K2PtTeSe in C2/m was studied in LDA (remark: doubtful: it includes the strain energy of another functional's geometry), where its energy of mixing from K2PtTe2 and K2PtSe2 in the Immm structure equals 15.43 meV/atom.

Within PBEsol, trigonal Co3Pd2Ni3 in P3m1, trigonal is found to have a density of states within about 0.4 eV of the Fermi level of 1.175 states/eV per atom, a spin polarisation near the Fermi level of -67.61 %, a shear modulus (Hill average) of 87.29 GPa, a Young's modulus (Hill average) of 231.4 GPa, an elastic constant C11 of 358.7 GPa and an elastic constant C12 of 170.1 GPa.

A neutral Mn vacancy in MnCl2Br2 in P-1 (30-atom cell) was studied in r2SCAN+rVV10, where its net spin moment of the cell equals 15 μB and its largest spin moment on one atom equals 3.180 μB.

Within PBEsol, monoclinic V2Au in C2/m, monoclinic is found to have a density of states within about 0.2 eV of the Fermi level of 1.002 states/eV per atom.

ω-Ti was studied in r2SCAN+SOC, where its density of states within about 0.4 eV of the Fermi level equals 1.034 states/eV per atom.

Within PET-OMat-S (machine-learned potential), the tetragonal Mg5Hf3(110) surface in P4/mmm, tetragonal (film 4.4 angstroms in thickness) is found to have a surface energy of 1.02 J/m².

Within PET-OMat-S (machine-learned potential), a neutral cesium-site vacancy (V_Cs) in orthorhombic CsNa2H3 in Immm, orthorhombic (30-atom host supercell, chemical potentials taken from the elemental phases) is found to have a formation energy of 1.99 eV.

trigonal CsGeSbBr6 in P312, trigonal was studied in r2SCAN, where its shear modulus (Hill average) equals 3.75 GPa, its Young's modulus (Hill average) equals 10.20 GPa, its elastic constant C11 equals 20.76 GPa, its elastic constant C12 equals 12.38 GPa and its elastic constant C13 equals 9.12 GPa.

Within HISS, arsenic replacing oxygen (As_O) (site 1 of 3) in orthorhombic Ta2O5 in Pmmn, orthorhombic (2.5% As substitution) is found to have a theoretical widest gap near the Fermi level of 2.213 eV, a theoretical gap between filled and empty levels of 2.213 eV, a net spin moment of the cell of 1 μB and a largest spin moment on one atom of 0.467 μB. In the lab, undoped Ta2O5 (phase not stated) shows a band gap of 3.9 eV.

Arsenic replacing tantalum (As_Ta) (14-fold site) in tetragonal Ta2Se in P4/nmm, tetragonal (1 in every 16 substituted) was studied in r2SCAN+D3(BJ), where its lattice constant a equals 3.345 Å, its lattice constant c equals 10.04 Å, its mean distance from the doped site to its 14 nearest neighbours equals 3.016 Å and its change in volume per atom equals 0.204 %.

the orthorhombic BaPtNiAl5(100) surface in Imm2, orthorhombic (film 10.3 angstroms in thickness) was studied in SOGGA (remark: doubtful: it includes the strain energy of another functional's geometry), where its surface energy equals 1.44 J/m².

A slab cut parallel to the (110) plane of Mn2CoZn (roughly 8 Å in thickness, outermost Zn sites occupied by Ge) was studied in HSE12s, where its theoretical band gap equals 0.00 eV.

Within rVV10, a (001) film of RbNaMgO2 (about 9 Å thick (on the ordered crystal's own axes), with Tl for the outermost Rb) is found to have a theoretical band gap of 1.83 eV.

Within r2SCAN, the (110) surface of Sc5Rh4Sn in P4/mmm (6.7 Å film) is found to have a mean distance to the nearest neighbour of 2.762 Å, a distance between the film's outermost nuclei of 4.788 Å and a shortest distance between two atoms of 2.613 Å.

Within r2SCAN, the monoclinic ScNiAl4(110) surface in P2_1/m, monoclinic (film 11.4 angstroms in thickness) is found to have a density of states within about 0.2 eV of the Fermi level of 0.426 states/eV per atom.

tetragonal Sn3PbF12 in P4/mmm, tetragonal was studied in PET-MAD-S 1.6 (machine-learned potential), where its highest zone-centre vibration of the computed cell equals 589.4 cm⁻¹.

Within HSE06, the MnP-type ZrTe(110) surface in Pnma, orthorhombic (film 5.0 angstroms in thickness) (remark: doubtful: it includes the strain energy of another functional's geometry) is found to have a surface energy of 1.00 J/m².

Within vdW-DF2, the tetragonal Pt4Sn(100) surface in I4/m, tetragonal (film 9.4 angstroms in thickness) is found to have a density of states within about 0.2 eV of the Fermi level of 0.818 states/eV per atom.

Within WC, tetragonal TaVCrCo in I4/mmm, tetragonal is found to have a density of states within about 0.4 eV of the Fermi level of 0.979 states/eV per atom, a spin polarisation near the Fermi level of 20.01 % and a largest spin moment on one atom of 0.881 μB.

Silver replacing bismuth (Ag_Bi) in rhombohedral Ba2BiTaO6 in R-3, rhombohedral (1 in every 4 substituted) was studied in r2SCAN, where its lattice constant a equals 6.031 Å, its lattice constant c equals 14.66 Å, its mean distance from the doped site to its 6 nearest neighbours equals 2.290 Å and its change in volume per atom equals -2.409 %.

the tetragonal AgCuGa4(101) surface in P4/mmm, tetragonal (film 10.2 angstroms in thickness) was studied in PBEsol, where its surface energy equals 0.88 J/m².

Gallium replacing zinc (Ga_Zn) in tetragonal Sr4Zn in I4/mmm, tetragonal (1 in every 5 substituted) was studied in r2SCAN, where its lattice constant a equals 4.034 Å, its lattice constant c equals 27.42 Å, its mean distance from the doped site to its 8 nearest neighbours equals 3.379 Å and its change in volume per atom equals -0.045 %.

Within PBEsol, Tl5F3Br2 in C2/m is found to have a hole mass (harmonic mean over directions) of 0.762 m_e, a shear modulus (Hill average) of 4.42 GPa, a Young's modulus (Hill average) of 11.98 GPa, a Poisson's ratio (Hill average) of 0.356 and a longitudinal speed of sound in a polycrystal of 1.636 km/s.

Within PBEsol, orthorhombic Ca2Nb4IrPt3 in Amm2, orthorhombic is found to have a bulk modulus of 127 GPa.